Relaxed structures from a DFT study of these cases:
- the reaction Li* + N2H4(g) → Li(N2H4)* at a top Li atom (originally bonded to 5 F) on LiF(100)
- the reaction Li(N2H4)* + F* → Li vacancy + LiF(N2H4)(g) at a top Li atom (originally bonded to 5 F) on LiF(100)
- the reaction Li* + F* → Li vacancy + LiF(g) at a top Li atom (originally bonded to 5 F) on LiF(100)
- the reaction Li* + F* + N2H4(g) → Li vacancy + LiF(N2H4)(g) at a top Li atom (originally bonded to 5 F) on LiF(100)
- the etch reaction LiF(s) + N2H4(g) → LiF(N2H4)(g) of bulk LiF (Fm-3m)
- a top Li atom (originally bonded to 5 F) carrying 1 N2H4 on LiF(100)

They can include metastable forms and reference structures, such as a clean host or a free molecule. Learned potentials proposed many of the starting structures, and made any amorphous part.

A slab (75 F, 4 H, 75 Li and 2 N atoms), relaxed in r2SCAN+rVV10 with the first 60 atoms held:
156
Lattice="11.5842 0 0 -5.4514 10.2214 0 0 0 27.5" pbc="T T F"
F 0 0 6
F 2.726 0.682 6
F 5.452 1.363 6
F 8.177 2.044 6
F -0.681 2.726 6
F 2.045 3.407 6
F 4.77 4.088 6
F 7.496 4.77 6
F -1.363 5.451 6
F 1.363 6.133 6
F 4.089 6.814 6
F 6.814 7.496 6
F -2.044 8.177 6
F 0.682 8.859 6
F 3.407 9.54 6
Li 7.155 0.34 6.057
Li 9.881 1.022 6.057
Li 1.022 1.703 6.057
Li 3.748 2.385 6.057
Li 6.473 3.066 6.057
Li 9.199 3.748 6.058
Li 0.341 4.429 6.057
Li 3.066 5.111 6.057
Li 5.792 5.792 6.057
Li -3.066 6.473 6.057
Li -0.341 7.155 6.058
Li 2.385 7.836 6.057
Li 5.111 8.518 6.057
Li -3.748 9.199 6.057
Li -1.022 9.881 6.058
Li 0 0 7.998
F 7.155 0.341 8.009
Li 2.725 0.681 7.998
F 9.881 1.022 8.008
Li 5.451 1.363 7.999
F 1.023 1.704 8.008
Li 8.177 2.044 7.998
F 3.748 2.385 8.009
Li -0.682 2.725 7.998
F 6.474 3.067 8.008
Li 2.044 3.407 7.998
F 9.2 3.748 8.008
Li 4.77 4.088 7.998
F 0.341 4.429 8.008
Li 7.495 4.77 7.998
F 3.067 5.111 8.009
Li -1.363 5.451 7.998
F 5.793 5.792 8.008
Li 1.363 6.133 7.998
F -3.066 6.474 8.008
Li 4.088 6.814 7.998
F -0.34 7.155 8.008
Li 6.814 7.495 7.998
F 2.385 7.837 8.009
Li -2.045 8.177 7.998
F 5.111 8.518 8.008
Li 0.681 8.858 7.998
F -3.747 9.199 8.008
Li 3.407 9.54 7.998
F -1.022 9.881 8.008
F 0 0 9.992
Li 7.155 0.34 9.991
F 2.727 0.682 9.992
Li 9.881 1.021 9.99
F 5.452 1.362 9.993
Li 1.024 1.703 9.99
F 8.177 2.044 9.992
Li 3.75 2.388 9.994
F -0.68 2.725 9.991
Li 6.472 3.07 9.993
F 2.045 3.408 9.994
Li 9.197 3.75 9.992
F 4.771 4.089 9.996
Li 0.341 4.431 9.991
F 7.495 4.771 9.997
Li 3.069 5.112 9.994
F -1.363 5.452 9.993
Li 5.792 5.793 10.002
F 1.363 6.133 9.993
Li -3.069 6.474 9.996
F 4.09 6.813 9.997
Li -0.341 7.155 9.992
F 6.814 7.495 9.997
Li 2.388 7.835 9.994
F -2.044 8.176 9.994
Li 5.112 8.514 9.994
F 0.681 8.859 9.993
Li -3.748 9.197 9.995
F 3.407 9.54 9.992
Li -1.023 9.88 9.991
F 7.155 0.341 11.976
Li 2.726 0.68 11.983
F 9.881 1.023 11.975
Li 5.449 1.361 11.983
F 1.023 1.705 11.976
Li 8.178 2.044 11.981
F 3.747 2.383 11.977
Li -0.677 2.724 11.978
F 6.475 3.063 11.979
Li 2.045 3.407 11.984
F 9.203 3.745 11.971
Li 4.778 4.105 12.006
F 0.34 4.429 11.977
Li 7.482 4.783 12.003
F 3.064 5.11 11.98
Li -1.367 5.455 11.988
F 5.792 5.79 11.998
Li 1.363 6.135 11.986
F -3.063 6.472 11.987
Li 4.104 6.805 12.005
F -0.34 7.154 11.978
Li 6.809 7.481 12.006
F 2.383 7.837 11.976
Li -2.047 8.176 11.989
F 5.108 8.522 11.976
Li 0.681 8.857 11.985
F -3.745 9.205 11.974
Li 3.407 9.538 11.983
F -1.02 9.881 11.976
Li -5.449 10.219 11.984
Li 7.158 0.337 13.923
Li 9.881 1.02 13.921
Li 1.021 1.703 13.923
Li 3.743 2.38 13.918
Li 6.466 3.054 13.905
Li 9.22 3.737 13.895
Li 0.342 4.432 13.924
Li 3.066 5.111 13.916
Li -0.342 7.155 13.93
Li 2.382 7.837 13.92
Li 5.115 8.52 13.912
Li -3.747 9.201 13.926
Li -1.021 9.878 13.925
F -0.003 0.009 13.99
F 2.726 0.684 13.991
F 5.454 1.356 13.992
F 8.179 2.042 13.995
F -0.682 2.726 13.988
F 2.038 3.407 13.994
F 4.753 4.06 14
F 7.528 4.736 13.999
F -1.361 5.448 13.996
F 1.359 6.131 13.992
Li -3.066 6.496 13.954
F 4.061 6.83 13.997
F 6.824 7.528 13.969
F -2.034 8.184 13.986
F 0.685 8.858 13.991
F 3.408 9.545 13.991
Li 5.783 5.817 14.14
H 7.645 4.93 16.037
N 5.885 5.777 16.291
H 5.246 5.056 16.618
N 7.232 5.547 16.729
H 5.582 6.658 16.687
H 7.256 5.082 17.631

A slab (75 F, 4 H, 75 Li and 2 N atoms), relaxed in r2SCAN+rVV10 with the first 60 atoms held:
156
Lattice="11.5842 0 0 -5.4514 10.2214 0 0 0 27.5" pbc="T T F"
F 0 0 6
F 2.726 0.682 6
F 5.452 1.363 6
F 8.177 2.044 6
F -0.681 2.726 6
F 2.045 3.407 6
F 4.77 4.088 6
F 7.496 4.77 6
F -1.363 5.451 6
F 1.363 6.133 6
F 4.089 6.814 6
F 6.814 7.496 6
F -2.044 8.177 6
F 0.682 8.859 6
F 3.407 9.54 6
Li 7.155 0.34 6.057
Li 9.881 1.022 6.057
Li 1.022 1.703 6.057
Li 3.748 2.385 6.057
Li 6.473 3.066 6.057
Li 9.199 3.748 6.058
Li 0.341 4.429 6.057
Li 3.066 5.111 6.057
Li 5.792 5.792 6.057
Li -3.066 6.473 6.057
Li -0.341 7.155 6.058
Li 2.385 7.836 6.057
Li 5.111 8.518 6.057
Li -3.748 9.199 6.057
Li -1.022 9.881 6.058
Li 0 0 7.998
F 7.155 0.341 8.009
Li 2.725 0.681 7.998
F 9.881 1.022 8.008
Li 5.451 1.363 7.999
F 1.023 1.704 8.008
Li 8.177 2.044 7.998
F 3.748 2.385 8.009
Li -0.682 2.725 7.998
F 6.474 3.067 8.008
Li 2.044 3.407 7.998
F 9.2 3.748 8.008
Li 4.77 4.088 7.998
F 0.341 4.429 8.008
Li 7.495 4.77 7.998
F 3.067 5.111 8.009
Li -1.363 5.451 7.998
F 5.793 5.792 8.008
Li 1.363 6.133 7.998
F -3.066 6.474 8.008
Li 4.088 6.814 7.998
F -0.34 7.155 8.008
Li 6.814 7.495 7.998
F 2.385 7.837 8.009
Li -2.045 8.177 7.998
F 5.111 8.518 8.008
Li 0.681 8.858 7.998
F -3.747 9.199 8.008
Li 3.407 9.54 7.998
F -1.022 9.881 8.008
Li 7.155 0.344 9.995
F 2.724 0.679 9.991
Li 9.876 1.022 9.994
F 5.453 1.363 9.996
Li 1.022 1.701 9.988
F 8.175 2.044 9.996
Li 3.751 2.386 9.994
F -0.681 2.724 9.99
Li 6.473 3.068 10.002
F 2.043 3.406 9.99
Li 9.194 3.747 9.992
F 4.771 4.089 9.997
Li 0.341 4.429 9.987
F 7.495 4.77 9.997
Li 3.072 5.111 9.992
F -1.361 5.453 9.99
Li 5.793 5.79 10.002
F 1.362 6.135 9.99
Li -3.07 6.472 9.994
F 4.091 6.815 9.996
Li -0.34 7.158 9.988
F 6.813 7.495 9.996
Li 2.39 7.836 9.994
F -2.043 8.179 9.991
Li 5.111 8.515 9.995
F 0.684 8.86 9.995
Li -3.75 9.196 9.993
F 3.407 9.54 9.996
Li -1.02 9.885 9.993
F 6.131 10.22 9.995
F 7.156 0.341 11.987
Li 2.725 0.677 11.979
F 9.878 1.022 11.982
Li 5.458 1.379 12.002
F 1.019 1.702 11.975
Li 8.157 2.055 12.004
F 3.738 2.376 11.97
Li -0.681 2.721 11.974
F 6.473 3.064 11.996
Li 2.044 3.404 11.975
F 9.209 3.744 11.965
Li 4.791 4.092 12.007
F 0.341 4.429 11.972
Li 7.475 4.766 12.007
F 3.057 5.115 11.965
Li -1.362 5.455 11.975
F 5.793 5.795 11.997
Li 1.362 6.138 11.974
F -3.056 6.483 11.97
Li 4.109 6.804 12.003
F -0.337 7.157 11.975
Li 6.808 7.48 12.001
F 2.388 7.837 11.982
Li -2.043 8.181 11.979
F 5.11 8.517 11.987
Li 0.684 8.863 11.986
F -3.748 9.2 11.979
Li 3.407 9.54 11.989
F -1.021 9.88 11.979
Li 6.131 10.218 11.986
Li 7.153 0.345 13.929
Li 9.878 1.021 13.925
Li 1.015 1.703 13.918
Li 3.735 2.371 13.902
Li 9.216 3.746 13.875
Li 0.341 4.429 13.914
Li 3.048 5.114 13.874
Li -3.053 6.487 13.903
Li -0.334 7.155 13.918
Li 2.388 7.838 13.925
Li 5.113 8.513 13.93
Li -3.748 9.202 13.923
Li -1.021 9.878 13.923
F -0.004 0.005 13.997
F 2.718 0.68 13.992
F 5.438 1.343 14.003
F 8.19 2.045 14.02
F -0.683 2.728 13.988
F 2.027 3.404 13.992
F 4.701 4.066 13.957
F 7.564 4.794 13.956
F -1.346 5.454 13.992
F 1.364 6.13 13.989
F 4.077 6.813 14.021
F 6.828 7.516 14.003
F -2.036 8.179 13.992
F 0.685 8.853 13.997
F 3.407 9.54 14.001
Li 6.44 3.062 14.124
Li 5.829 5.797 14.117
H 7.48 4.077 16.113
H 4.788 4.762 16.09
N 6.515 3.81 16.265
N 5.749 5.026 16.271
H 6.453 3.322 17.154
H 5.792 5.492 17.172

A slab (75 F, 4 H, 75 Li and 2 N atoms), relaxed in r2SCAN+rVV10 with the first 60 atoms held:
156
Lattice="11.5842 0 0 -5.4514 10.2214 0 0 0 27.5" pbc="T T F"
F 0 0 6
F 2.726 0.682 6
F 5.452 1.363 6
F 8.177 2.044 6
F -0.681 2.726 6
F 2.045 3.407 6
F 4.77 4.088 6
F 7.496 4.77 6
F -1.363 5.451 6
F 1.363 6.133 6
F 4.089 6.814 6
F 6.814 7.496 6
F -2.044 8.177 6
F 0.682 8.859 6
F 3.407 9.54 6
Li 7.155 0.34 6.057
Li 9.881 1.022 6.057
Li 1.022 1.703 6.057
Li 3.748 2.385 6.057
Li 6.473 3.066 6.057
Li 9.199 3.748 6.058
Li 0.341 4.429 6.057
Li 3.066 5.111 6.057
Li 5.792 5.792 6.057
Li -3.066 6.473 6.057
Li -0.341 7.155 6.058
Li 2.385 7.836 6.057
Li 5.111 8.518 6.057
Li -3.748 9.199 6.057
Li -1.022 9.881 6.058
Li 0 0 7.998
F 7.155 0.341 8.009
Li 2.725 0.681 7.998
F 9.881 1.022 8.008
Li 5.451 1.363 7.999
F 1.023 1.704 8.008
Li 8.177 2.044 7.998
F 3.748 2.385 8.009
Li -0.682 2.725 7.998
F 6.474 3.067 8.008
Li 2.044 3.407 7.998
F 9.2 3.748 8.008
Li 4.77 4.088 7.998
F 0.341 4.429 8.008
Li 7.495 4.77 7.998
F 3.067 5.111 8.009
Li -1.363 5.451 7.998
F 5.793 5.792 8.008
Li 1.363 6.133 7.998
F -3.066 6.474 8.008
Li 4.088 6.814 7.998
F -0.34 7.155 8.008
Li 6.814 7.495 7.998
F 2.385 7.837 8.009
Li -2.045 8.177 7.998
F 5.111 8.518 8.008
Li 0.681 8.858 7.998
F -3.747 9.199 8.008
Li 3.407 9.54 7.998
F -1.022 9.881 8.008
F 0 0 9.993
Li 7.155 0.341 9.991
F 2.726 0.681 9.992
Li 9.881 1.022 9.991
F 5.452 1.364 9.993
Li 1.023 1.703 9.991
F 8.178 2.044 9.993
Li 3.75 2.389 9.995
F -0.68 2.726 9.992
Li 6.472 3.07 9.994
F 2.044 3.408 9.993
Li 9.196 3.75 9.994
F 4.771 4.09 9.996
Li 0.342 4.429 9.991
F 7.495 4.77 9.995
Li 3.07 5.112 9.995
F -1.362 5.452 9.993
Li 5.792 5.792 10.003
F 1.363 6.132 9.993
Li -3.071 6.473 9.993
F 4.09 6.814 9.996
Li -0.34 7.155 9.991
F 6.813 7.495 9.995
Li 2.388 7.834 9.995
F -2.045 8.177 9.993
Li 5.111 8.514 9.994
F 0.68 8.859 9.993
Li -3.75 9.196 9.994
F 3.407 9.54 9.994
Li -1.023 9.882 9.991
Li 0 0 11.984
F 7.154 0.34 11.977
Li 2.727 0.684 11.982
F 9.881 1.022 11.976
Li 5.45 1.363 11.987
F 1.022 1.704 11.977
Li 8.177 2.044 11.983
F 3.747 2.382 11.976
Li -0.68 2.725 11.982
F 6.475 3.065 11.979
Li 2.046 3.408 11.985
F 9.202 3.747 11.974
Li 4.779 4.106 12.008
F 0.339 4.43 11.978
Li 7.477 4.778 12.006
F 3.064 5.11 11.981
Li -1.361 5.449 11.981
F 5.795 5.793 11.995
Li 1.365 6.134 11.986
F -3.064 6.475 11.977
Li 4.104 6.803 12.008
F -0.342 7.155 11.979
Li 6.802 7.481 12.006
F 2.382 7.838 11.976
Li -2.044 8.18 11.982
F 5.111 8.52 11.98
Li 0.682 8.858 11.985
F -3.746 9.202 11.975
Li 3.406 9.538 11.984
F -1.022 9.88 11.978
Li 7.157 0.339 13.925
Li 9.879 1.022 13.924
Li 1.02 1.707 13.925
Li 3.745 2.382 13.921
Li 6.472 3.064 13.914
Li 9.208 3.738 13.91
Li 0.342 4.43 13.926
Li 3.067 5.111 13.922
Li -3.06 6.474 13.893
Li -0.339 7.155 13.928
Li 2.381 7.837 13.92
Li 5.107 8.519 13.917
Li -3.745 9.215 13.91
Li -1.019 9.88 13.928
F -0.001 0.007 13.99
F 2.726 0.681 13.988
F 5.454 1.357 13.991
F 8.178 2.04 13.99
F -0.683 2.727 13.988
F 2.038 3.406 13.992
F 4.753 4.058 13.994
F 7.531 4.749 14.001
F -1.364 5.453 13.997
F 1.357 6.131 13.991
F 4.06 6.832 13.991
F 6.836 7.532 14.002
F -2.043 8.176 13.997
F 0.682 8.857 13.989
F 3.406 9.545 13.991
Li 5.779 5.792 14.17
H 7.87 5.506 16.344
N 5.914 5.797 16.282
H 7.449 7.042 16.288
H 5.731 4.888 16.699
N 7.248 6.178 16.79
H 5.271 6.413 16.774

A slab (75 F, 4 H, 75 Li and 2 N atoms), relaxed in r2SCAN+rVV10 with the first 60 atoms held:
156
Lattice="11.5842 0 0 -5.4514 10.2214 0 0 0 27.5" pbc="T T F"
F 0 0 6
F 2.726 0.682 6
F 5.452 1.363 6
F 8.177 2.044 6
F -0.681 2.726 6
F 2.045 3.407 6
F 4.77 4.088 6
F 7.496 4.77 6
F -1.363 5.451 6
F 1.363 6.133 6
F 4.089 6.814 6
F 6.814 7.496 6
F -2.044 8.177 6
F 0.682 8.859 6
F 3.407 9.54 6
Li 7.155 0.34 6.057
Li 9.881 1.022 6.057
Li 1.022 1.703 6.057
Li 3.748 2.385 6.057
Li 6.473 3.066 6.057
Li 9.199 3.748 6.058
Li 0.341 4.429 6.057
Li 3.066 5.111 6.057
Li 5.792 5.792 6.057
Li -3.066 6.473 6.057
Li -0.341 7.155 6.058
Li 2.385 7.836 6.057
Li 5.111 8.518 6.057
Li -3.748 9.199 6.057
Li -1.022 9.881 6.058
Li 0 0 7.998
F 7.155 0.341 8.009
Li 2.725 0.681 7.998
F 9.881 1.022 8.008
Li 5.451 1.363 7.999
F 1.023 1.704 8.008
Li 8.177 2.044 7.998
F 3.748 2.385 8.009
Li -0.682 2.725 7.998
F 6.474 3.067 8.008
Li 2.044 3.407 7.998
F 9.2 3.748 8.008
Li 4.77 4.088 7.998
F 0.341 4.429 8.008
Li 7.495 4.77 7.998
F 3.067 5.111 8.009
Li -1.363 5.451 7.998
F 5.793 5.792 8.008
Li 1.363 6.133 7.998
F -3.066 6.474 8.008
Li 4.088 6.814 7.998
F -0.34 7.155 8.008
Li 6.814 7.495 7.998
F 2.385 7.837 8.009
Li -2.045 8.177 7.998
F 5.111 8.518 8.008
Li 0.681 8.858 7.998
F -3.747 9.199 8.008
Li 3.407 9.54 7.998
F -1.022 9.881 8.008
Li 7.159 0.341 9.994
F 2.728 0.684 9.991
Li 9.881 1.018 9.995
F 5.453 1.365 9.994
Li 1.019 1.699 9.992
F 8.177 2.044 9.996
Li 3.751 2.39 9.992
F -0.682 2.724 9.994
Li 6.473 3.07 9.995
F 2.043 3.404 9.992
Li 9.196 3.748 9.994
F 4.772 4.09 9.996
Li 0.341 4.427 9.988
F 7.495 4.769 9.996
Li 3.07 5.113 9.993
F -1.362 5.449 9.99
Li 5.792 5.794 10.003
F 1.362 6.132 9.99
Li -3.07 6.473 9.993
F 4.09 6.815 9.997
Li -0.34 7.155 9.987
F 6.813 7.495 9.998
Li 2.389 7.837 9.994
F -2.043 8.178 9.99
Li 5.111 8.516 10.002
F 0.681 8.861 9.99
Li -3.751 9.198 9.992
F 3.409 9.541 9.996
Li -1.021 9.883 9.988
F 6.132 10.22 9.996
F 7.155 0.344 11.979
Li 2.729 0.687 11.976
F 9.883 1.022 11.986
Li 5.454 1.368 11.985
F 1.021 1.702 11.981
Li 8.177 2.044 11.989
F 3.749 2.388 11.981
Li -0.683 2.721 11.985
F 6.472 3.067 11.986
Li 2.042 3.402 11.976
F 9.2 3.745 11.979
Li 4.781 4.108 12.004
F 0.339 4.427 11.975
Li 7.482 4.78 12.002
F 3.058 5.102 11.966
Li -1.363 5.447 11.977
F 5.793 5.79 11.998
Li 1.361 6.135 11.975
F -3.055 6.47 11.969
Li 4.109 6.821 12.009
F -0.341 7.155 11.973
Li 6.795 7.489 12.006
F 2.374 7.84 11.969
Li -2.042 8.175 11.975
F 5.11 8.52 11.999
Li 0.683 8.863 11.978
F -3.739 9.208 11.966
Li 3.421 9.53 12.003
F -1.02 9.884 11.975
Li 6.122 10.202 12.004
Li 7.156 0.344 13.923
Li 9.881 1.016 13.929
Li 1.021 1.706 13.922
Li 3.75 2.385 13.924
Li 6.475 3.072 13.93
Li 9.198 3.745 13.923
Li 0.333 4.429 13.918
Li 3.049 5.1 13.875
Li -3.052 6.467 13.902
Li -0.341 7.156 13.916
Li 2.37 7.843 13.903
Li -3.73 9.211 13.876
Li -1.015 9.882 13.918
F 0.015 0.007 14.02
F 2.732 0.683 13.992
F 5.453 1.362 13.997
F 8.177 2.045 13.998
F -0.682 2.727 13.997
F 2.039 3.406 13.991
F 4.756 4.082 14.021
F 7.513 4.76 14.002
F -1.361 5.452 13.99
F 1.347 6.127 13.991
F 4.017 6.801 13.956
F 6.886 7.509 13.957
F -2.028 8.184 13.992
F 0.68 8.858 13.99
F 3.39 9.55 14.001
Li 5.822 5.803 14.119
Li 5.08 8.506 14.114
H 4.427 6.212 16.107
H 6.48 8.082 16.095
N 5.403 6.43 16.267
N 5.507 7.864 16.271
H 5.68 6.03 17.159
H 5.245 8.257 17.17

A molecule (1 F, 4 H, 1 Li and 2 N atoms), relaxed in r2SCAN+rVV10:
8
pbc="F F F"
Li -0.117 -0.137 -1.753
F 0.4 -1.652 -1.475
N -0.453 0.711 0.055
N 0.67 0.033 0.67
H -0.377 1.693 0.291
H -1.34 0.387 0.437
H 0.45 -0.191 1.635
H 0.766 -0.844 0.14
